We ran PW6B95-D3(BJ)//ωB97X-D3(BJ) on the gas-phase ligand-exchange reaction Ti(CH3)Cl3 + SiH2I2 → Ti(CH3)Cl2I + SiH2ClI (remark: not checked against measurements) and found that its 298 K reaction enthalpy is -0.4 kJ mol⁻¹.

When a Ga atom (bonded to 4 O at 1.86 to 1.90 Å) in amorphous InGaO_x (In/Ga = 1/1) (no defects, quench #8) is calculated with HSE06 on r2SCAN geometries (remark: such values missed their lab check; a learned potential made the glass), the C_Q (e²qQ/h) of ⁷¹Ga is -13.2 MHz.

When substitutional mercury on the silicon site (HgSi) in beta-Si3N4 (charge 0, spin 1, about Cs symmetry, nucleus: N with 2 Si at 1.71 Å and 1 Hg at 2.16 Å, 3.15 Å from the atom with the most spin) is calculated with HSE06 hybrid DFT, the site-projected net spin of p character (PAW sphere) is 0.381 electrons.

We ran RPBE on a single Ni adatom at an A step (with a square microfacet) of Hf(0001) (remark: the program warned about an electronic state; the slab's magnetism may be an artefact) and found that its step attachment energy at the ascending step edge, relative to the terrace (negative if bound to the step) is -0.476 eV.

When a free-standing (010) nanofilm (thickness 1.58 nm) of TiSi2 (Cmcm, #63) (11 atomic layers thick, Si surface and Ti subsurface layers on each side, 1.99 Å apart before relaxation) is calculated with RPBE on rescaled r2SCAN geometries (remark: not checked against measurements), the energy per atom relative to the bulk crystal at 0 K (excess atoms referenced to diamond-structure Si) is 0.179 eV/atom and the excess energy normalized by nominal surface area (T = 0 K, extra atoms referred to diamond-phase Si) is 1.56 J/m^2.

When substitutional Te on the Ge site at the Lomer dislocation core in Ge (Fd-3m, #227) (Burgers vector 1/2⟨110⟩, line along ⟨110⟩, glide plane (001), core structure: 5/7 ring, one defect per 16.1 Å of line) is calculated with HSE06 on r2SCAN geometries (remark: not checked against measurements; an electronic state is unsure; the crystal between the cell's cores is strongly sheared), the most stable charge state at the dislocation core with the Fermi level 12% of the way up the gap is 1 e, the equilibrium charge state q in the bulk for E_F = E_VBM + 12% of E_g is 2 e and the charge transition level ε(+2/+1) in the bulk, relative to the VBM is 0.60 eV.

When the band of the Al-O stretch of OH bonded to Al (mixed with the bend of OH bonded to Al; the 2nd highest in wavenumber of 3 such; one mode per cell) on amorphous Al2O3 with 7.2 OH per nm² (1.1 nm² cell) is calculated with rev-vdW-DF2 (remark: one small patch, and a learned potential made the glass), the mean bond distance of the stretching bonds is 1.749 angstrom.

We ran r2SCAN on HSE06 geometries on the tantalum–strontium complex (TaHf–SrHf) in HfZrO4 (Pc, #7) (polar orthorhombic phase, Hf and Zr in alternate (001) planes, charge -2, spin 1/2, about C1 symmetry, nucleus: Zr with 7 O at 2.07 to 2.23 Å, 3.44 Å from the atom with the most spin) (remark: hardly checked against measurements for such a metal; the isotropic part lacks core polarization; in a test radical the isotropic part was over 25% off the all-electron value) and found that its anisotropic component (A∥ − A_iso)/2 of the ⁹¹Zr hyperfine tensor is -0.84 MHz.

We ran RPBE on N2H4 on bare TiN(111) (Ti termination) (coverage 1.08 per nm², reacted: split into 2 × NH2 (on Ti), 1 N-N bond opened) (remark: the same calculation in r2SCAN+rVV10 missed its lab check; the slab's magnetism is unchecked; other products may be lower) and found that its reactive adsorption energy E_ads vs. gas-phase adsorbate (more negative = stronger binding) is -4.61 eV.

When N on O's site in rhombohedral LaAlO3 (R-3c) (net spin 0 μB at charge +3 and 1 μB at charge +2, in a metastable form at charge +3) is calculated with HSE06 hybrid DFT (remark: one charge is never the lowest (negative U)), the (3+/2+) charge transition level above the VBM is 0.67 eV and the (3+/2+) charge transition level below the CBM is 4.80 eV.

When an O atom (neighbours Ga at 1.82 Å (which has 4 O), Zn at 1.97 Å (4 O), In at 2.12 Å (5 O); 4.28 Å from the defect) at an O vacancy holding one H (charge 0; as H on metal; the missing O was bonded to 1 In, 2 Ga and 1 Zn; nearest metals Ga at 1.8 Å, Zn at 2.1 Å, In at 2.3 Å, Ga at 2.4 Å and In at 3.3 Å) in InGaZnO4 in the amorphous state is calculated with LAK on r2SCAN geometries (remark: not checked against measurements; a learned potential made the glass; it may ionize in a larger cell; this form is never the stable one in HSE06), the isotropic component of the ¹⁷O hyperfine tensor is -58.9 MHz, the smallest-magnitude principal value of the ¹⁷O hyperfine tensor is -49.6 MHz, the oxygen-17 principal hyperfine parameter A of intermediate magnitude is -50.0 MHz and the principal ¹⁷O HFCC (largest in magnitude) is -77.1 MHz.

We ran ωB97X-D3(BJ) on the product complex of the gas-phase ligand exchange MoF5 + SiH2Cl2 → MoHF4 + SiHCl2F (doublet) and found that its Si–F separation for the bond created by the reaction is 1.61 angstrom and its silicon-fluorine bond order from Mayer analysis for the bond that the reaction forms is 0.99.

We ran r2SCAN+rVV10 on the band of the bend of OH bonded to Si (mixed with the Si-O stretch of OH bonded to Si; 2 modes per cell) at the reacting site before the step O-H* + Hf(NEtMe)4 → O-Hf(NEtMe)3* + HNEtMe on Si(100)-(2×1) with 0.5 ML OH and 0.5 ML H (one of each on every dimer, OH all on one side of the row) (in-plane cell area of 1.2 nm²) and found that its intensity-weighted band centre (harmonic) is 900 1/cm and its harmonic wavenumber with deuterium substituted for hydrogen is 660 1/cm.

We ran r2SCAN meta-GGA on an O atom (bonded to 3 Ga; 2.78 Å from the defect) at interstitial H (charge -1; as H on metal; nearest metals Ga at 1.7 Å, Zn at 1.9 Å, Ga at 2.5 Å, Ga at 2.6 Å and Ga at 3.2 Å) in In-Ga-Zn oxide (amorphous, 1:4:1 metal atomic ratio) (remark: such values missed their lab check; a learned potential made the glass; usually not the lowest form at this charge; the sign means little, as η is near 1) and found that its NQCC C_Q for ¹⁷O is 4.54 MHz and its electric field gradient asymmetry parameter is 0.91.

When the reaction Si-O + H2S → Si-SH + H-O of one molecule with one Si-O bond in amorphous Si40O40N18C10H14 cell representing SiOCN with 11 at.% H (one scissile bond of 1.63 Å selected for a low-lying transition state, with 4 O around the target Si and 2 Si around the leaving O, whose other bond is at 144° to it) is calculated with PBE0-D3(BJ) on r2SCAN+rVV10 geometries (remark: barely checked against measurements; the glass is a bond-switching model; probably about 0.2 eV too low, to judge by coupled cluster on molecules), the transition state energy E_TS (referenced to the free gas and pristine glass) is 0.90 eV and the E_TS − E(lowest state of the molecule beside the bond) is 1.57 eV.

We ran r2SCAN with a full core hole on an O atom (neighbours Ga at 1.90 Å (which has 4 O), Ga at 1.91 Å (4 O), Ga at 1.93 Å (4 O); 2.78 Å from the defect) at an O vacancy (charge 0; the missing O was bonded to 2 Ga and 1 Zn; nearest metals Ga at 1.7 Å, Zn at 1.7 Å, Ga at 2.4 Å, Ga at 3.2 Å and Ga at 3.5 Å) in amorphous GaZnO_x (Ga/Zn = 2/1) (1 eV broadening, energies calibrated against the measured ZnO peak) (remark: such values missed their lab check; a learned potential made the glass) and found that its rising-edge energy at 0.25 Mb in the O K-edge absorption spectrum is 532.86 eV, its intensity-weighted mean energy of the O K-edge absorption (528–548 eV) is 538.41 eV and its O K-edge XAS peak position (only peak) is 534.3 eV.

We ran r2SCAN meta-GGA on an O atom (bonded to 2 In and 2 Zn; to 1 In and 2 Zn without the defect; 2.99 Å from the defect) at an O vacancy (charge 0; the missing O was bonded to 1 In and 3 Zn; nearest metals In at 1.4 Å, Zn at 1.9 Å, Zn at 2.0 Å, Zn at 2.2 Å and Zn at 3.2 Å) in In-Ga-Zn oxide (amorphous, 2:1:3 metal atomic ratio) (remark: such values missed their lab check; a learned potential made the glass) and found that its NQCC C_Q for ¹⁷O is 4.44 MHz and its electric field gradient asymmetry parameter is 0.64.

When Al_Ga + F near the interface of amorphous HfO2 on amorphous InGaZnO4 (z = 1.0 Å into amorphous InGaZnO4, with z = 0 at interface 1) is calculated with HSE06 hybrid DFT (remark: one site in one model; the glass itself may hold the carrier; the passivant doesn't stay bonded at the defect; includes a wider rearrangement of the stack; involves a charge at which the stack's own anions bond to each other; this method missed its lab check), the trap energy E_T − E_V for the +1/-1 transition, with respect to the a-InGaZnO4 valence band is 2.06 eV.

We ran HSE06 on r2SCAN geometries on Si3Ge (P-4m2) doped with oxygen to 7.5×10²⁰ cm⁻³ (6.25% of the germanium sites) (ordered alloy, periodic array of neutral dopants, at the undoped r2SCAN lattice, site symmetry mm2, no spin-orbit coupling) (remark: not checked against measurements) and found that its energy of the conduction valley at 0.33 along Γ→Z above the CBM, undoped host is 0.179 eV and its change in the conduction valley energy at 0.33 of the Γ→Z path relative to the band edge due to doping is -0.232 eV.

We ran harmonic transition-state theory on RPBE//rev-vdW-DF2 on the decomposition of surface-bound RhCl(PF3)2 to surface-bound Rh(PF3)2 and Cl on Rh(111) with 6.4 coadsorbed CH3 per nm² (in-plane cell area 1.57 nm²) (remark: the saddle has no imaginary mode on a rigid slab; any barrier to entering the layer is left out; may be too fast, as any rise to the separated fragments isn't counted) and found that its log10 of the reactive sticking probability at 300 °C, assuming no blocking by the layer is -3.9.

We ran r2SCAN+rVV10 on the band of the Mo-O stretch of O bonded to Mo and two Ru (one mode per cell) at the reacting site after the step MoO2Cl2 → MoO2Cl* + Cl* on p(2×2)-O on Ru(0001) at a quarter monolayer in hcp hollows (in-plane cell area of 1.0 nm²) (remark: such values missed their lab check in r2SCAN+rVV10; the product may have lower forms) and found that its harmonic normal-mode frequency is 543 1/cm.

When vacant As site near the boundary between HfO2 and GaAs(110) (7.1 Å into the GaAs from interface 1, the upper (110) face of GaAs against HfO2, site bonded to 4 Ga) is calculated with r2SCAN meta-GGA (remark: one site in one model; a metastable level in HSE06; the defect moves or rebonds away from this site; the same calculation in HSE06 missed its lab check), the -2/-3 trap level above the GaAs valence band edge is 0.50 eV.

We ran HSE06 hybrid DFT on the vacancy–niobium complex (VO–NbHf) in monoclinic HfO2 (charge state -1, S = 1, O site with 4 Hf neighbors at 2.20 Å on average, approximate C1 symmetry) and found that its N↑ − N↓ summed over all Hf atoms is 0.11 electrons, its N↑ − N↓ summed over all Nb atoms is 1.49 electrons and its N↑ − N↓ summed over all O atoms is 0.40 electrons.

We ran ωB97X-D3(BJ) on the exit-channel complex of the gas-phase SiH3N(CH3)2 + BBr3 → SiH2BrN(CH3)2 + BHBr2 ligand exchange (calculated as a singlet) and found that its Si-H bond length (bond that breaks during the reaction) is 3.83 angstrom, its Si-H MBO (bond broken on reaction) is 0.00, its B-Br bond length (bond that breaks during the reaction) is 4.64 angstrom, its B-Br MBO (bond broken on reaction) is 0.00, its Si–Br separation for the bond created by the reaction is 2.22 angstrom and its silicon-bromine bond order from Mayer analysis for the bond that the reaction forms is 1.13.